DFT results

We ran r2SCAN meta-GGA on the (11-20) surface of TiSiC2 in P3m1 (8.0 Å film) and found that its CBM depth below vacuum is 3.33 eV. We ran MACE-MPA-0 (machine-learned potential) on orthorhombic ScSi$_4$V in F222, no. 22 and found that its volume per atom is 14.2 A^3/atom. When the (010) face of orthorhombic Na$_2$Te in Pnma, no. 62 (film 9.6 angstroms in thickness) is calculated with DFT (PBEsol), the CBM depth below vacuum is 2.60 eV. We ran PET-OMAD-S (machine-learned potential) on VNbN2 in P3m1 and found that its volume per atom is 11.6 A^3/atom. We ran DFT (PBEsol) on monoclinic AlN$_2$Sc in C2/m, no. 12 and found that its unit cell dimension a is 10.03 angstrom, its unit-cell parameter b is 3.024 angstrom, its unit-cell parameter c is 5.265 angstrom, its calculated density is 4.212 g/cm³, its mean NN distance is 2.094 angstrom and its lattice parameter β (conventional cell) is 99.47 °. We ran DFT (PBE) on the point defect Sn$_{\mathrm{Si}}$ (site 2 of 4) in orthorhombic Ni$_3$PtSi$_4$ in Pmc2$_1$, no. 26 (Sn doping level: 12.5%) and found that its density of states within about 0.4 eV of the Fermi energy is 0.292 states/eV per atom. We ran DFT (PBEsol) on the (111) face of pyrite-type PdSb$_2$ (film 11.2 angstroms in thickness) and found that its surface energy γ is 1.02 J/m2. When the (100) face of orthorhombic AlGa$_3$La$_2$Ni$_2$ in Cmmm, no. 65 (film 6.4 angstroms in thickness) is calculated with DFT (PBE), the surface energy γ is 1.19 J/m2. When the point defect N$_{\mathrm{C}}$ (site 1 of 2) in monoclinic C$_2$GeSi$_3$ in P2$_1$, no. 4 (substitution level 1/8) is calculated with DFT (PBE), the unit cell dimension a is 3.288 angstrom, the unit-cell parameter b is 5.555 angstrom, the unit-cell parameter c is 8.957 angstrom, the average of the 4 shortest interatomic distances from the doping site is 1.942 angstrom and the ΔV$_{atom}$/V$_{atom}$ is 0.196 %. When tetragonal N$_5$Sc$_4$Y in I4/m, no. 87 is calculated with DFT (PBEsol), the lowest optical-branch frequency at the BZ center (negative for an imaginary mode) is 202.7 cm^-1. We ran DFT (PBE) on the (110) face of body-centered cubic Nb (film 11.7 angstroms in thickness) and found that its surface energy γ is 2.07 J/m2. In experiments on Nb (Im-3m), the mean surface energy is 2.1 J/m² (high temperature, printed temperature unit doubtful). When the (010) face of orthorhombic SiTi in Cmmm, no. 65 (film 12.4 angstroms in thickness) is calculated with DFT (PBEsol), the E$_{vac}$ − E$_F$ is 3.65 eV. We ran PBE+D3(BJ) on CdI2-type HfTe$_2$ and found that its density of states within about 0.4 eV of the Fermi energy is 0.292 states/eV per atom. We ran rev-vdW-DF2 on an atomically thin sheet of monoclinic HfS$_2$Te$_2$Zr in Pm, no. 6 (2L) (remark: doubtful) and found that its E$_{vac}$ − E$_F$ is 4.90 eV. We ran SevenNet-l3i5 (machine-learned potential) on orthorhombic CaNbO$_6$SrTi in Pmmm, no. 47 and found that its formation energy is -2.91 eV atom⁻¹. When the point defect Cu$_{\mathrm{Pd}}$ in face-centered cubic Pd (Cu doping level: 12.5%) is calculated with LAK, the density of states within about 0.4 eV of the Fermi energy is 1.278 states/eV per atom.